When CoTe2I (P-1, No. 2) is calculated with r2SCAN+rVV10, the average Co Bader charge is 0.17 e, the average Te Bader charge is 0.02 e and the average I Bader charge is -0.21 e. We ran r2SCAN+rVV10 on PuCuFrS3 (Cmcm, No. 63) and found that its average Fr Bader charge is 0.83 e, its average Cu Bader charge is 0.49 e, its average Pu Bader charge is 1.90 e and its average S Bader charge is -1.07 e. When C6H15NO2 (P-1) is calculated with r2SCAN+rVV10, the average C Bader charge is 0.31 e, the average H Bader charge is 0.13 e, the average O Bader charge is -1.29 e and the average N Bader charge is -1.19 e. When InLaCa (P63/mmc, No. 194) is calculated with r2SCAN meta-GGA, the average Ca Bader charge is 1.20 e, the average La Bader charge is 1.07 e and the average In Bader charge is -2.27 e. When C9H10N4O3 (P-1) is calculated with r2SCAN+rVV10, the average C Bader charge is 0.40 e, the average H Bader charge is 0.31 e, the average O Bader charge is -0.92 e and the average N Bader charge is -0.99 e. We ran r2SCAN meta-GGA on Nb2ScC3 (Pnma, No. 62) and found that its average Sc Bader charge is 1.70 e, its average Nb Bader charge is 1.90 e and its average C Bader charge is -1.83 e. When TaNpCsO6 (Imma, No. 74) is calculated with r2SCAN+U, the average Cs Bader charge is 0.92 e, the average Np Bader charge is 2.90 e, the average Ta Bader charge is 3.06 e and the average O Bader charge is -1.15 e. When AcInRb2Cl6 (P21/c, No. 14) is calculated with r2SCAN+rVV10, the average Rb Bader charge is 0.87 e, the average In Bader charge is 0.81 e, the average Ac Bader charge is 2.24 e and the average Cl Bader charge is -0.80 e. We ran r2SCAN+rVV10 on rocksalt CeAs and found that its average Ce Bader charge is 1.64 e and its average As Bader charge is -1.64 e. When Sn3FeLa (I4mm, No. 107) is calculated with r2SCAN meta-GGA, the average La Bader charge is 1.47 e, the average Fe Bader charge is -0.25 e and the average Sn Bader charge is -0.40 e. When Tl2PtC4N4 (P21/c, No. 14) is calculated with r2SCAN meta-GGA, the average Tl Bader charge is 0.82 e, the average Pt Bader charge is 0.58 e, the average C Bader charge is 0.88 e and the average N Bader charge is -1.43 e. We ran r2SCAN meta-GGA on MoTa4Hf (C2/m, No. 12) and found that its average Hf Bader charge is 0.87 e, its average Ta Bader charge is -0.05 e and its average Mo Bader charge is -0.68 e.